Simulation summary

Q: What does r²SCAN+rVV10 give for wurtzite AlN with Mg on 12.5% of the cation sites and Zr on 12.5% of the cation sites, with the dopants filling whole columns along c (stress-free, Al36Mg6Zr6N48 cell, lowest unconstrained path found for polarization reversal in 48 formula units)?
A: The transition-state cell volume normalized per cation site is 22.58 Å³, the c/a ratio at the transition state is 1.553 and the calculated VBM–CBM gap (at the transition state) is 3.09 eV.

Q: What does DD-PBE0 on HSE06 geometries give for the N_O–N_O pair in orthorhombic HfO2 [No. 29] (charge +3, spin 1/2, on the O site with 3 Hf at a mean 2.10 Å and the O site with 4 Hf at a mean 2.18 Å, about C1 symmetry, nucleus: O with 3 Hf at 2.02 to 2.10 Å, 2.87 Å from the atom with the most spin) (remark: the electron may be partly the host's own)?
A: The ¹⁷O A_iso is -6.54 MHz, the ¹⁷O anisotropic HFCC A_aniso (A∥ = A_iso + 2A_aniso) is -2.50 MHz and the atomic spin population (Voronoi partitioning) is 0.014 electrons.

Task: estimate the HSE06-D3(BJ)//r²SCAN+rVV10 result for the reaction H2(g) + CH3* → H* + CH4(g) (exchange with a surface group; the molecule's H atom bonds to the surface group's C atom, and the rest of the molecule stays on the surface) at a surface In atom on otherwise unpassivated InN(10-10) surface (adjacent N-H group, surface supercell of 1.61 nm²) (remark: not checked against measurements).
Answer: reactant adsorption energy (negative if bound) -0.19 eV, reaction energy from separated reactants to separated products 0.12 eV, pre-desorption reaction energy, from separated reactants to adsorbed products -0.25 eV and desorption energy E_des (gaseous product) 0.37 eV

Task: estimate the hybrid DFT (HSE06) result for La on Zr's site next to a vacancy of O in monoclinic ZrO2 [P21/c] (charge +2, spin 1/2, on the O site with 3 Zr at a mean 2.09 Å, about C1 symmetry, nucleus: Zr with 7 O at 2.07 to 2.22 Å, 4.37 Å from the atom with the most spin) (remark: the isotropic part lacks core polarization).
Answer: anisotropic component (A∥ − A_iso)/2 of the ⁹¹Zr hyperfine tensor -1.05 MHz

Q: What does DFT (r2SCAN) give for cubic AlAs [No. 216] (pure shear stress on the (110) plane in the [001] direction)?
A: The true stress in shear at 21% strain is 12.3 GPa, the true stress in shear at 24.5% strain is 14.1 GPa, the true stress in shear at 28% strain is 15.6 GPa, the true stress in shear at 28.9% strain is 15.9 GPa and the true stress in shear at 29.8% strain is 16.0 GPa.

Q: What does optB88-vdW//rev-vdW-DF2 give for CH3CH2OH adsorbed on Rh(111) precovered with hexafluoroacetylacetonate at 1.3 per nm² (1.57 nm² cell, hfac: hexafluoroacetylacetonate) (remark: the same calculation in rev-vdW-DF2 missed its lab check on clean surfaces; the clean surface's cell may differ in width)?
A: The change in adsorption energy relative to the clean surface (positive = weaker binding) is -0.52 eV.

Q: What does a mean-field microkinetic model on rev-vdW-DF2 (worse than guessing on published processes) give for thermal atomic layer deposition of Cu on Cu(111) with Cu(P(CH3)3)(acac) as precursor and Si2H6 as co-reactant (doses: 10 Pa for 2 s then 100 Pa for 10 s, with 5 s purges, acac: acetylacetonate) (remark: this model missed its lab check; the model has no sink for the precursor's carbon, so any that stays limits growth; no growth of Cu, with solid SiO2 favoured; that may be false, as this functional puts deposition too far uphill; a gap in growth may be false, as a full layer can jam in the model)?
A: The net areal density of Cu atoms added per cycle at 200 °C is 0.0052 atoms/nm², the net areal density of Cu atoms added per cycle at 300 °C is 0.018 atoms/nm² and the net areal density of Cu atoms added per cycle at 400 °C is 0.00 atoms/nm².

Q: What does PBEsol on rescaled r²SCAN geometries give for an additional Br atom in a-W2N (in one cell, at the most stable site, with nearby atoms W 2.59, W 2.59, N 2.84, N 2.90, N 2.95, N 2.96, W 2.97 Å away, without zero-point energy) (remark: not checked against measurements; the glass itself settled at a site, which makes this unsure; a most stable site has a host atom moved to another place, and a lower one may have been missed; a learned potential made the glass)?
A: The solution energy E_sol at the lowest-energy site (per atom, referenced to Br2 gas) is 0.96 eV.